First-principles data

| Crystal | Symmetry | System | Theory | Remark | Result |
|---|---|---|---|---|---|
| hafnon (HfSiO4) | - | P–vacancy complex (P_Si–Va_Si), defect charge 0, electron spin 1/2, point symmetry ~C1 | HSE06 | - | net spin on all the Hf atoms 0.00 electrons; net spin on all the O atoms 1.00 electrons; net spin on all the P atoms 0.00 electrons; net spin on all the Si atoms 0.00 electrons |
| HfO2 | Pca21 | Ti on Hf's site, charge -2, spin 1, about C1 symmetry | DD-PBE0 on HSE06 geometries | the electron may be partly the host's own | net spin on all the Hf atoms 0.10 electrons; net spin on all the O atoms 0.26 electrons; net spin on all the Ti atoms 1.64 electrons |
| HfZrO4 | Pc | Sr on Hf's site next to a vacancy of O, polar orthorhombic phase, Hf and Zr in alternate (001) planes, charge +1, spin 1/2, on the O site with 2 Hf and 1 Zr at a mean 2.11 Å, about C1 symmetry | DD-PBE0 on HSE06 geometries | this charge is never the stable one | net spin on all the Hf atoms -0.01 electrons; net spin on all the O atoms 1.02 electrons; net spin on all the Sr atoms 0.01 electrons; net spin on all the Zr atoms -0.02 electrons |